Computed values

[vdW-DF-C09] rhombohedral Bi₂PoSe₂ [R3m, rhombohedral], sheet, layer count 3 (remark: doubtful): EA = 6.06 eV
[HSE06 hybrid DFT] tetragonal Pd₃Pt₄Ir [I4/mmm, tetragonal], (100) surface plane, 3.9 Å slab (remark: doubtful: it includes the strain energy of another functional's geometry): specific surface energy = 1.95 J/m²
[DFT (PBEsol)] tetragonal Au₂Nb₃ [I4/mmm, tetragonal], Mn_Au, 1 of 10 replaced: density of states within about 0.4 eV of the Fermi energy = 0.731 states/eV per atom, spin polarization near the Fermi level = -7.38 %, total spin moment per cell = 3.198 μ_B, maximum site-projected spin moment = 3.185 μ_B
[SevenNet-0 (machine-learned potential)] rhombohedral ReSc₆O₁₂ [R3̄, rhombohedral], V_O⁰ (3-fold site), 38-atom cell, chemical potentials of the pure elements: formation energy E_f = 3.70 eV
[HSE06 hybrid DFT] ScTl2BiS4 [P2/m]: theoretical widest band gap in the vicinity of the Fermi level = 1.191 eV, theoretical highest occupied to lowest unoccupied eigenvalue gap = 1.191 eV
[DFT (PBEsol)] orthorhombic Zn₆Ni₅Ir [Cmmm, orthorhombic], (010) surface plane, 6.1 Å slab: density of states within about 0.2 eV of the Fermi energy = 0.559 states/eV per atom
[DFT (PBEsol)] monoclinic Mn₂Li₃NaBr₄Cl₄ [Pm, monoclinic]: G_VRH = 12.98 GPa, modulus of elasticity (Hill average) = 32.53 GPa, maximum zone-centre vibrational frequency of the computational cell = 313.8 cm-1, maximum site-projected spin moment = 4.444 μ_B, alloy formation enthalpy from the Pmm2 parent compounds Li₂MnBr₂Cl₂ and Na₂MnBr₂Cl₂ = -0.430 meV atom⁻¹, isotropic Poisson ratio (VRH) = 0.253
[DFT (PBEsol)] trigonal Ga₆P₃AsSb₂ [P3m1, trigonal], V_Ga⁰ (site 4 of 6), 36-atom host supercell: maximum site-projected spin moment = 0.099 μ_B
[r2SCAN meta-GGA] tetragonal Zn₂IrTa [I4̄m2, tetragonal], (100) surface plane, 8.3 Å slab: specific surface energy = 2.09 J/m²
[HSE06 hybrid DFT] tetragonal AlP [P4₂/mnm, tetragonal], (001) surface plane, 11.7 Å slab: EA = 3.54 eV
[r2SCAN+D3(BJ)-ATM] monoclinic Ga₄Cu₂P₂SeS₃ [C2, monoclinic]: me* = 0.17 m0
[SevenNet-l3i5 (machine-learned potential)] tetragonal Al₂SbBi [I4̄2d, tetragonal], (110) surface plane, 17.7 Å slab: specific surface energy = 0.38 J/m²
[MS2] Al4Ga2AsP5 [P1] (remark: doubtful): me* = 0.34 m0
[HSE06 hybrid DFT] rhombohedral Sc₄SeS₂ [R3̄m, rhombohedral], V_Sc⁰ (3-fold site), 28-atom host supercell: density of states within about 0.4 eV of the Fermi energy = 0.444 states/eV per atom
[HSE06 hybrid DFT] hexagonal Cu₂Pd₆Ge [P6̄2m, hexagonal], (101̄0) surface plane, 6.3 Å slab: density of states within about 0.2 eV of the Fermi energy = 0.252 states/eV per atom
[r2SCAN meta-GGA] trigonal Zr₅Te₆ [P3̄m1, trigonal], Ru_Zr (site 1 of 4), 1 of 15 replaced: density of states within about 0.4 eV of the Fermi energy = 0.635 states/eV per atom